DFT results

* a rearranged form of fluorinated monoclinic HfO2(-111), with F, after replacing 3.1 O per nm² by 2 F each, 1.31 nm² cell: r2SCAN+rVV10 (remark: a rebuilt layer, which a real surface needn't reach; from a provisional projection) pre-modification mean ICOHP of intact back-bonds to F and O at surface Hf sites that receive 1 added F -4.11 eV, ICOHP averaged over the intact back bonds from surface Hf carrying 1 added F to its F and O neighbors, after modification -4.20 eV
* fluorinated α-Al2O3 (0001) surface, bridging F density 15.3 nm⁻², following replacement of 0.7 O nm⁻² at 2 F per O, cell area 1.37 nm²: r2SCAN+rVV10 (remark: a rebuilt layer, which a real surface needn't reach; from a provisional projection) pre-modification mean ICOHP of intact back-bonds to F and O at surface Al sites that receive 1 added F -4.71 eV, ICOHP averaged over the intact back bonds from surface Al carrying 1 added F to its F and O neighbors, after modification -5.05 eV
* rearranged fluorinated β-Ga2O3(010) (terminal F and μ-F) + 4.4 adsorbed HF/nm², cell area 1.37 nm²: r2SCAN+rVV10 (remark: a rebuilt layer, which a real surface needn't reach; from a provisional projection) pre-modification mean ICOHP of intact back-bonds to F and O at surface Ga sites that receive 1 added F -4.49 eV, ICOHP averaged over the intact back bonds from surface Ga carrying 1 added F to its F and O neighbors, after modification -4.59 eV